Computed values

transition-state theory on rev-vdW-DF2//r²SCAN+rVV10 run on amorphous SiO2 with 4.1 OH per nm², RuO4 adsorbed on a full inhibitor layer of acetic acid (bound by AcOH + OH* → C2H3O2* + H2O; 3.4 per nm²), 1.45 nm² cell, gas at 10 Pa (remark: not checked against measurements; one patch of a glass that a learned potential made; the slab has a lower form; with estimated vibrations) finished: log10 of the equilibrium fractional coverage by the intact molecule at 250 °C, ignoring reactions = -8.0